At the r2SCAN+rVV10 level, the scandium oxide Sc$_2$O$_3$ [R-3c] shows a net spin moment of 0.00 μ_B/atom.

At the r²SCAN level, the vanadium nickel boride VNiB [F-43m] (remark: the magnetic order is undecided) shows a net spin moment of 0.07 μ_B/atom.

According to r²SCAN, CaCoCrSe$_6$W [P1] (remark: the magnetic order is undecided) has a net spin moment of 0.17 μ_B/atom.

At the r2SCAN+rVV10 level, the iron vanadium sulfide Fe$_2$VS$_4$ [C2] shows a net spin moment of 0.00 μ_B/atom.